OH-terminated amorphous SiO₂ (4.1 OH nm⁻²), reaction [C6H6N]* + MoO2Cl2 → Cl* + [C6H6N]MoO2Cl at a full inhibitor layer of aniline (bound by aniline + OH* → C6H6N* + H2O; 3.4 per nm²), less one molecule per cell,, simulation cell cross-section 1.45 nm²; optB88-vdW//r2SCAN+rVV10 (remark: not checked against measurements; one patch of a glass that a learned potential made; the slab has a lower form); ΔE‡ relative to the separated reactants: 0.71 eV; E_TS − E_IS, with the adsorbed state as initial state (IS): 1.52 eV; ΔE_rxn (separated reactants → adsorbed products): -0.12 eV; overall energy change of reaction from isolated reactants to isolated products: 0.84 eV
InGaZnO₄ quenched into the amorphous state at 270 K ps⁻¹, In atom (bonded to 6 O; 2.66 Å from the defect) at interstitial H (charge -1; as a hydroxyl; nearest metals Ga at 2.4 Å, In at 2.5 Å, Zn at 2.6 Å, In at 2.7 Å and Zn at 2.7 Å); r²SCAN (remark: not checked against measurements; a learned potential made the glass; it may ionize in a larger cell; metals trap two of the electrons, and in HSE06 such forms are almost never as stable as charge +1; includes a lasting rearrangement of the glass; without the cell's charged background, about 0.2 eV higher per unit of positive charge; with the core hole its sign may differ); initial-state In 1s core-level binding energy shift relative to the In average in the defect-free film: 0.01 eV; initial-state In 1s core-level shift (CLS) from the same atom's binding energy in the pristine structure: 0.38 eV
ruthenium in P6₃/mmc, cadmium on a ruthenium site at a coherent twin boundary (CTB) on (101̄1); PBEsol on r2SCAN geometries (remark: not checked against measurements); E_seg at the tighter in-plane site of the fault, negative for binding: -0.060 eV; segregation energy at the lowest-energy site near the fault (negative = bound): -0.247 eV
clean (110) facet of Mo, trimethylgallium adsorbed on a full inhibitor layer of aniline (bound by aniline → C6H6N* + ½ H2; 2.6 per nm²), less one molecule per cell,, simulation cell cross-section 1.54 nm²; transition-state theory on r2SCAN+rVV10 (remark: not checked against measurements; with estimated vibrations); activation energy for molecular desorption from the Arrhenius equation at 250 °C: 1.97 eV; log10 of the prefactor of molecular desorption in s⁻¹ at 250 °C: 18.4; base-10 logarithm of the rate constant for desorption of the intact molecule in s⁻¹ at 150 °C: -5.1; base-10 logarithm of the rate constant for desorption of the intact molecule in s⁻¹ at 250 °C: -0.6; base-10 logarithm of the rate constant for desorption of the intact molecule in s⁻¹ at 350 °C: 2.4
H₂S on unpassivated NiAl(110), undissociated, 1.08 molecules/nm²; r2SCAN+rVV10; shortest interfacial S-Ni bond, adsorbate S to substrate Ni: 2.26 Å; largest adsorption-induced change in S-H bond length: 0.012 Å
monoclinic HfO2 in P21/c, Fe on Hf's site, charge -1, 5 unpaired electrons, no free-carrier scattering, 1e20 defects/cm³, axes a < b < c; HSE06 (partly with r2SCAN force constants) + T-matrix and Boltzmann transport (remark: the same calculation in r2SCAN missed its lab check on dopants that give free carriers; the defect's scattering is probably a little low; leaves out scattering by the defect's spin or reorientation; the host's anharmonic force constants fit less well than usual); κ_L along a at room temperature: 11.7 W m⁻¹ K⁻¹; lattice thermal conductivity along the b axis at room temperature: 12.4 W m⁻¹ K⁻¹; κ_ph (⊥ ab, T = 300 K): 10.2 W m⁻¹ K⁻¹
Si(111) surface with each topmost Si atom bonded to one H atom, etch step (*Si)SiHCl2 + HCl(g) → *SiH + SiHCl3(g) (HCl breaking the last Si-Si back bond), supercell cross-section 1.15 nm²; r2SCAN+rVV10 (remark: its k-points omit Γ, so the gap may be too wide); E_LUMO of the reacted slab (E_vac = 0, any gas product removed): -3.62 eV